Computed values

Within LAK on r2SCAN geometries, an O atom (neighbours Ga at 1.82 Å (which has 4 O), Ga at 1.91 Å (4 O), Ga at 1.92 Å (4 O); 1.72 Å from the defect) at an O vacancy (charge +2; the missing O was bonded to 2 Ga and 1 Zn; nearest metals Ga at 1.8 Å, Zn at 2.3 Å, Ga at 2.4 Å, Ga at 3.1 Å and Ga at 3.1 Å) in amorphous gallium-zinc oxide (2:1 Ga:Zn) (remark: such values missed their lab check; a learned potential made the glass) is found to have a NQCC C_Q for ¹⁷O of 6.28 MHz and an asymmetry parameter of the nuclear quadrupole interaction of 0.04. The reaction Si-O-H* + SiH3(NiPr2) → Si-O-SiH3* + HNiPr2 (next cycle's ligand exchange; following O-H* + SiCl4 → O-SiCl3* + HCl and then O-SiCl3* + H2O → O-SiCl2(OH)* + HCl and then O-SiCl2(OH)* + H2O → O-SiCl(OH)2* + HCl and then O-SiCl(OH)2* + H2O → O-Si(OH)3* + HCl; the grafted Si is bonded to one O of the surface) on SiO₂(101) (α-cristobalite, 4.9 single silanols/nm²) (1.63 nm² cell) was studied in r2SCAN+rVV10 (remark: the saddle covers only part of the step), where its change in outward dipole moment per cell from the initial surface to the transition state equals 0.60 e Å.